Computed values

We ran r2SCAN on CdIn2SrCl6 (R3, no. 146) and found that its electron effective mass is 0.85 electron masses.

We ran r2SCAN on CdSn2Pb3S6 (C2/m, no. 12) and found that its electron effective mass is 0.16 electron masses.

When Sr2BaS3 (C2/c, no. 15) is calculated with TASK (remark: doubtful), the electron effective mass is 0.44 electron masses.

When MoTa2O8 (Cmm2, no. 35) is calculated with SCAN (remark: doubtful), the electron effective mass is 3.20 electron masses.

We ran HSE03 on NaSe (Cmce, no. 64) and found that its electron effective mass is 0.41 electron masses.

When gamma-Ni2SiO4 is calculated with HSE06, the electron effective mass is 1.20 electron masses.

We ran HSE06+D3(BJ) on C7H5I2NO2 (P-1, no. 2) (remark: doubtful) and found that its electron effective mass is 5.78 electron masses.

We ran r2SCAN on RhSrBaH5 (Imm2, no. 44) (ε_[100] = +1.2%, uniaxial) and found that its electron effective mass is 0.67 electron masses.